First-principles data

ZrTa2C3 [Immm], (001) surface, 19.3 Å film by r²SCAN (remark: doubtful: it includes the strain energy of another functional's geometry) => surface energy σ 3.87 J/m2
IrCu5Al4 [C2/m], (010) surface, 4.0 Å film by PBEsol => surface energy σ 1.58 J/m2
SrPtIn2 [Cmcm], (001) surface, 11.8 Å film by WC (remark: doubtful: it includes the strain energy of another functional's geometry) => surface energy σ 1.08 J/m2
YP [Fm-3m], (001) surface, 5.6 Å film by PBE (remark: doubtful: it includes the strain energy of another functional's geometry) => surface energy σ 0.74 J/m2